Simulation summary

At the ωB97X-D3(BJ) level, gaseous TaClBr4⁺ (doublet, rearranged, cation of: tetrabromochlorotantalum) shows a Ta-Cl internuclear distance of 2.233 Å and a Ta-Br distance (min.) of 2.350 Å.
At the ωB97M-V//ωB97X-D3(BJ) level, the gas-phase dissociation CHF2CHF⁻ (in loosely held pieces) → CHF2CH + F⁻ (parent molecule: 1,2,2-trifluoroethyl radical) (remark: not checked against measurements) shows a D(0 K) of 3.76 eV.